compound; space group; case; functional; remark; average binding energy per F atom in the voids [eV]; volumetric swelling on fluorine uptake [%]; moles of F atoms taken up per mole of host formula units; decomposition energy after filling with fluorine (negative if stable) [meV atom⁻¹]; avg. E_bind of F inserted into the host [eV]
Er7Au2Po2; No. 44; element: F; DFT (r2SCAN); 4f levels left out; 5.48; 4.7; 2; 93; 5.48